DFT results

* trigonal WVS2Se2 (P3m1, No. 156), neutral Va_Se (next to 3 W), vs. pure elements, 24 atoms/cell: PBE+D3(BJ) energy of formation 2.92 eV
* orthorhombic GaAl2P3 (C222, No. 21), neutral v_Al (site 3 of 3), vs. pure elements, 24 atoms/cell: SCAN (remark: doubtful: it includes the strain energy of another functional's geometry) energy of formation 5.30 eV
* trigonal Sn2Ge5Si (P3m1, No. 156), neutral v_Ge (site 1 of 5), (0001) biaxial strain ε = -2.4%, 32-atom cell, relative to the pure elements: GGA-PBEsol (remark: doubtful) energy of formation 0.58 eV
* monoclinic Si5GeN8 (Pm, No. 6), neutral v_N (site 8 of 8), vs. pure elements, 28 atoms/cell: GGA-PBE (remark: doubtful: it includes the strain energy of another functional's geometry) energy of formation 5.40 eV
* CdZn2Te3 (P3m1), neutral Zn vacancy (site 2 of 2), 24-atom cell, from the pure elements: MACE-MPA-0 (machine-learned potential) energy of formation 1.63 eV
* rhombohedral GaP (R-3m, No. 166), neutral Ga_i, supercell of 28 atoms, under gallium-rich conditions: LDA energy of formation 2.68 eV
* orthorhombic ZrTiSi4 (F222, No. 22), neutral v_Si (next to 9 Si, 2 Ti and 3 Zr), vs. pure elements, 36 atoms/cell: r²SCAN energy of formation 2.26 eV
* trigonal HfNbS4 (P-3m1, No. 164), neutral v_S (next to 3 Hf), vs. pure elements, 24 atoms/cell: PET-OMAD-S (machine-learned potential) (remark: doubtful: it includes the strain energy of another functional's geometry) energy of formation 3.47 eV